First-principles data

[r²SCAN+rVV10] Rb3Ce2ZrS6 (C2/m): DOS(EF) = 0.28 per eV per atom
[r2SCAN] AgAuTeS3 (P2_1/m): nearest-neighbour Au–S distance = 2.37 Å, nearest-neighbour Te–S distance = 2.43 Å, nearest-neighbour Ag–S distance = 2.51 Å
[r2SCAN] YMg4Rh (Pmma): imaginary dielectric function ε2 (interband only) at 0.5 eV = 95, imaginary dielectric function ε2 (interband only) at 0.75 eV = 61, imaginary dielectric function ε2 (interband only) at 1 eV = 43, imaginary dielectric function ε2 (interband only) at 1.25 eV = 26, imaginary dielectric function ε2 (interband only) at 1.5 eV = 18, imaginary dielectric function ε2 (interband only) at 2 eV = 14
[r2SCAN] AgAu4Bi (F-43m): plasma frequency = 3.59 eV, rms electron group velocity at EF = 5.90 ×10⁵ m/s, electrical resistivity times electron MFP = 25.0 ×10⁻¹⁶ Ω m²
[r²SCAN+rVV10] Cs2SeCl6 (Fm-3m): E_f = -1.45 eV per atom
[r²SCAN+U shifted to the HSE06 gap] NiFe2O4 (P4_122): static index of refraction (electronic only) = 2.22, electronic contribution to the dielectric constant = 4.92, n(589 nm) = 2.32, birefringence Δn at long wavelengths = 0.005, optical anisotropy Δn (589 nm) = 0.005, Abbe no. = 15; vs measured: NiFe2O4 (spinel, Fd-3m): electronic permittivity = 7 (at 5000 nm, real part at about 5 um, above lattice modes, infrared optical constants); NiFe2O4 (trevorite, Fd-3m): refractive index = 2.3 (at 589 nm)
[r2SCAN] ScZrRuGa (P4mm): plasma frequency = 2.53 eV, rms electron group velocity at EF = 3.61 ×10⁵ m/s, electrical resistivity times electron MFP = 30.3 ×10⁻¹⁶ Ω m², lowest plasma frequency ωp = 2.10 eV, largest intraband plasma frequency = 3.22 eV, ρ0λ along the best axis = 19.7 ×10⁻¹⁶ Ω m²
[r2SCAN] BaMg3Au (Pm-3m): Js = 0.072 T, spin polarization at the Fermi level = 29 %
[r2SCAN] SrCa2Au4 (Immm): (ρλ)_max (worst transport axis) = 23.7 ×10⁻¹⁶ Ω m²
[r2SCAN] BaIr2Ga9 (P6/mmm): imaginary dielectric function ε2 (interband only) at 3 eV = 18, imaginary dielectric function ε2 (interband only) at 5 eV = 7.9
[r²SCAN+U] Fe3(PO4)2(OH)3 (Pbcn): EFG tensor eigenvalue Vzz for P = 1.66 ×10²¹ V/m², asymmetry parameter of the electric field gradient at P = 0.85
[r2SCAN] NiCr11S16 (P-1): bulk elastic modulus = 81 GPa
[r2SCAN] VCo5Ga2 (I4/mmm): CIE L* = 80, color coordinate a* = 0.00, CIE b* = -5, C*ab = 5
[r2SCAN] La3Pt8Sn3 (C2/m): DOS(EF) = 0.40 per eV per atom
[r2SCAN] VWB2 (Pmc2_1): mean atomic volume = 9.7 Å³ per atom
[r2SCAN] Pd3AuGa2 (Ibam): Ga 4p PDOS per atom integrated over occupied states = 2.1, occupied Ga 4p band center relative to the Fermi level = -3.63 eV
[r2SCAN] Ca2ZrSi4O12 (P2_1/m): mean atoms-in-molecules (AIM) charge on Ca = 1.66 e, mean atoms-in-molecules (AIM) charge on Zr = 2.80 e, mean atoms-in-molecules (AIM) charge on Si = 3.33 e, mean atoms-in-molecules (AIM) charge on O = -1.62 e
[r2SCAN] La4Si7 (C2/m): mean atoms-in-molecules (AIM) charge on La = 1.41 e, mean atoms-in-molecules (AIM) charge on Si = -0.81 e
[r2SCAN] PdPt5Sb2 (Pbam): DOS(EF) = 0.47 per eV per atom
[r2SCAN] Ir3S8 (R-3): elastic constant C11 = 252 GPa, elastic constant C12 = 73.8 GPa, elastic constant C13 = 66.9 GPa, elastic constant C33 = 207 GPa, elastic constant C44 = 102 GPa, elastic constant C14 = 24.3 GPa
[r²SCAN+rVV10] Rb2HgPtBr6 (Fm-3m): CIE L* = 56, color coordinate a* = 15, CIE b* = 11, C*ab = 19
[r2SCAN] SrPd5Sn2 (Immm): mean atomic volume = 20.0 Å³ per atom
[HSE06] LiMgAlH6 (P4_2nm): calculated minimum vertical gap between the valence and conduction bands = 4.96 eV, calculated band gap including spin-orbit coupling = 4.75 eV
[r²SCAN+rVV10] Bi2MgSe4 (Fd-3m): electron density-of-states effective mass = 0.46 m_e, effective density of states at the conduction band edge at 300 K = 7.7e+18 cm^-3, spacing of the two lowest CBs = 0.19 eV, effective hole mass = 0.74 m_e, hole density-of-states effective mass = 3.3 m_e, Nv at 300 K = 1.5e+20 cm^-3
[r2SCAN] Nb6RuIr5 (C2/m): density of states at the Fermi energy including spin-orbit interaction = 0.86 per eV per atom, atomisation energy per atom including spin-orbit effects = 6.86 eV per atom
[r2SCAN] K2Ga2As2O (C2/m): EFG tensor eigenvalue Vzz for O = 10.9 ×10²¹ V/m², asymmetry parameter of the electric field gradient at O = 0.10, magnitude of the O quadrupole coupling constant = 6.73 MHz, highest nuclear quadrupole resonance frequency of oxygen = 2.02 MHz
[r2SCAN] ZnO (P3m1): ∂Eg/∂p = 9.7 meV/GPa, calculated dE_g/d ln V = -1.45 eV, calculated hydrostatic deformation potential of the lowest direct gap (dE/d ln V) = -1.45 eV, hydrostatic bulk modulus = 150 GPa; vs measured: ZnO (P63mc): pressure slope of the gap = 23.5 meV/GPa, bulk modulus = 139.4 GPa (adiabatic)
[r2SCAN] La2RhAu3Al4 (P-4m2): elastic shear modulus = 35.6 GPa, modulus of elasticity = 96.1 GPa, negative ratio of transverse to axial strain = 0.35, density = 8.84 g/cm3, hydrostatic bulk modulus = 106 GPa, elastic anisotropy index Aᵁ = 0.69
[r2SCAN] La2PdSn4 (Amm2): mean atomic volume = 27.4 Å³ per atom
[r²SCAN+rVV10] C13H15NO2 (P-1): elastic constant C24 = 0.3 GPa, elastic constant C25 = -1.0 GPa, elastic constant C26 = 2.2 GPa, elastic constant C34 = -9.7 GPa, elastic constant C35 = 6.9 GPa, elastic constant C36 = -4.6 GPa
[r2SCAN] ZnAl (R-3m): average QTAIM atomic volume of Zn = 15.6 Å³, average QTAIM atomic volume of Al = 14.9 Å³
[r2SCAN] YbRu4B4 (I4_1/acd): DOS(EF) = 0.86 per eV per atom